Simulation summary

Formula  System  Method  Remark  Reaction energy for uptake of the ligand [eV]
CoF<sub>2</sub> surface with (110) orientation  reaction Co(CH3)* + F* + CH4(g) → Co(CH3)2* + HF(g) at a top Co atom (originally bonded to 5 F), lateral cell area of 1.25 nm²  rev-vdW-DF2//r2SCAN+rVV10  not checked against measurements; its electronic state is in doubt  2.34
β-Ga<sub>2</sub>O<sub>3</sub> (010), clean surface  reaction GaCl3* + PEt3(g) → GaCl3(PEt3)* at a top Ga atom (originally bonded to 3 O), lateral cell area of 1.37 nm²  r2SCAN+rVV10  not checked against measurements; a state may be metastable; the surface is metastable, as it has a lower form  -1.25
amorphous-phase HfOF<sub>2</sub>  reaction Hf(acac)3* + F* + Hacac(g) → Hf(acac)4* + HF(g) at a top Hf atom (originally bonded to 6 F), lateral cell area of 1.39 nm²  rev-vdW-DF2//r2SCAN+rVV10  not checked against measurements; a state may be metastable; crowded by its periodic images; one site of one small amorphous model  0.85
β-ZrF4(-111)  reaction Zr(NMe2)* + F* + Ga(NMe2)3(g) → Zr(NMe2)2* + GaF(NMe2)2(g) at a top Zr atom (originally bonded to 6 F), 1.80 nm² cell  ωB97M-V//r2SCAN+rVV10  not checked against measurements; a state may be metastable  0.53
clean (100) surface of CaO  reaction Ca* + Htfac(g) → Ca(tfac)* + H* (on O) (tfac = trifluoroacetylacetonate) at a top Ca atom (originally bonded to 5 O), lateral cell area of 1.37 nm²  r2SCAN+rVV10  not checked against measurements  -2.65
HfF4(-111)  reaction Hf* + F* + HCl(g) → HfCl* + HF(g) at a top Hf atom (originally bonded to 6 F), 1.78 nm² cell  r2SCAN+rVV10  not checked against measurements  0.22
ZnF<sub>2</sub> surface with (110) orientation  reaction Zn(CH3COO)* + F* + CH3COOH(g) → Zn(CH3COO)2* + HF(g) at a top Zn atom (originally bonded to 5 F), lateral cell area of 1.65 nm²  RPBE//r2SCAN+rVV10  not checked against measurements; a state may be metastable  0.62
five-coordinate site of ScF<sub>3</sub>(100)  reaction Sc* + F* + CF3COOH(g) → Sc(CF3COO)* + HF(g) at a top Sc atom (originally bonded to 5 F), lateral cell area of 1.62 nm²  HSE06-D3(BJ)//r2SCAN+rVV10  not checked against measurements; includes a rearrangement of the surface  -0.74
AgCl surface with (100) orientation  reaction Ag(CO)* + CO(g) → Ag(CO)2* at a top Ag atom (originally bonded to 4 Cl), lateral cell area of 1.81 nm²  r2SCAN+rVV10  not checked against measurements; a state may be metastable; the whole slab distorted, so it may not be the real surface  -0.14
fluorinated α-Al<sub>2</sub>O<sub>3</sub>(0001) with 10.2 F/nm²  reaction AlBr* + F* + HBr(g) → AlBr2* + HF(g) at a top Al atom (originally bonded to 3 F and 3 O), surface: rebuilt, cell area: 1.37 nm²  rev-vdW-DF2//r2SCAN+rVV10  not checked against measurements; the surface has many rebuilt forms, and lower ones may exist  0.47
clean bixbyite Sc<sub>2</sub>O<sub>3</sub>(111)  reaction Sc(Me2amd)2* + H(Me2amd)(g) → Sc(Me2amd)3* + H* (on O) (Me2amd = N,N'-dimethylacetamidinate) at a top Sc atom (originally bonded to 5 O), lateral cell area of 1.67 nm²  RPBE//r2SCAN+rVV10  not checked against measurements; a state may be metastable  1.01
fluorinated (-111) surface of monoclinic ZrO<sub>2</sub> with 18.0 F atoms per nm²  reaction Zr* + PEt3(g) → Zr(PEt3)* at a top Zr atom (originally bonded to 6 F; already out on the surface, 6.4 Å from its lattice site), surface: rebuilt, cell area: 1.33 nm²  rev-vdW-DF2//r2SCAN+rVV10  not checked against measurements; a state may be metastable; the surface has many rebuilt forms, and lower ones may exist; the surface is metastable, as it has a lower form  -1.63
bare bixbyite Y2O3(111)  reaction Y(CF3COO)2* + CF3COOH(g) → Y(CF3COO)3* + H* (on O) at a top Y atom (originally bonded to 5 O), 1.94 nm² cell  RPBE//r2SCAN+rVV10  not checked against measurements; a state may be metastable  -0.57
MgCl<sub>2</sub> surface with (10-14) orientation  reaction Mg* + Cl* + CH3COOH(g) → Mg(CH3COO)* + HCl(g) at a top Mg atom (originally bonded to 5 Cl), lateral cell area of 1.56 nm²  HSE06-D3(BJ)//r2SCAN+rVV10  not checked against measurements  -0.16
CuI surface with (110) orientation  reaction Cu(PMe3)* + PMe3(g) → Cu(PMe3)2* at a top Cu atom (originally bonded to 3 I), lateral cell area of 1.52 nm²  RPBE//r2SCAN+rVV10  not checked against measurements; includes a rearrangement of the surface  -0.13
chlorinated (-111) facet of m-HfO<sub>2</sub> carrying 9.2 Cl per square nanometre  reaction Hf(NH2)* + Cl* + NH3(g) → Hf(NH2)2* + HCl(g) at a top Hf atom (originally bonded to 4 O and 3 Cl), lateral cell area of 1.31 nm²  rev-vdW-DF2//r2SCAN+rVV10  not checked against measurements; a state may be metastable; includes the strain of a crowded layer; may include a rearrangement of the surface  0.14